First-principles data

Q: What does DFT-HSE06 give for hexagonal ZrVN2 (P-6) (remark: doubtful: it includes the strain energy of another functional's geometry)?
A: The formation energy is -1.24 eV per atom.

Experiment gives SnO2 (cassiterite, P42/mnm) a formation enthalpy of -580.74 kJ/mol, or -2.0063 eV/atom (298 K).
Task: estimate the optB86b-vdW result for orthorhombic SnO2 (Ibam) (remark: doubtful: it includes the strain energy of another functional's geometry).
Answer: formation energy -1.50 eV per atom